Calculations on thermal ALD of Ru on Ru(0001) from Ru(MeCp)2, then O2, then NH3 (doses: 10 Pa for 2 s then 100 Pa for 10 s then 100 Pa for 10 s, with 5 s purges) with a mean-field microkinetic model on optB88-vdW//rev-vdW-DF2 (worse than guessing on published processes) (remark: this model missed its lab check; the model has no sink for the precursor's carbon, so any that stays limits growth; no growth of Ru, with solid RuO2 favoured; that may be false, as this functional puts deposition too far uphill) yield a net areal density of Ru atoms added per cycle at 100 °C of 0.00 atoms/nm² and a net areal density of Ru atoms added per cycle at 200 °C of 0.00 atoms/nm².